Computed values

Calculations on a surface Ti atom (bonded to 5 N, and to C of the adsorbate; 0.1 Å below the adsorbate-free surface's top heavy atom; one of 4 alike) beside reacted CF (split into C (on N and Ti) and F (on Ti)) on clean TiN(100) slab (coverage 0.86 per nm²) with r2SCAN ΔSCF on r2SCAN+rVV10 geometries (remark: its lab check passed, but had no case like this; other products may be lower) yield a binding energy offset of the titanium 2p3/2 photoemission peak from the substrate's own peak of 0.17 eV, a Ti 2p3/2 initial-state shift vs. the substrate line of 0.23 eV and a final-state relaxation term in BE(Ti 2p3/2) − BE(substrate Ti 2p3/2) of -0.06 eV. With PBEsol ΔSCF on r2SCAN+rVV10 geometries, we obtain for a surface Ti atom (bonded to 5 O, and to F of the adsorbate; 0.7 Å below the adsorbate-free surface's top heavy atom; one of 2 alike) beside intact adsorbed MoF6 on bare, unpassivated (101) surface of the anatase polymorph of TiO₂ (coverage 0.86 per nm²) (remark: its lab check passed, but had no case like this; at best metastable, as a reacted form is lower; less sure for a transition metal in a compound) a binding energy offset of the titanium 2p3/2 photoemission peak from the substrate's own peak of 0.01 eV.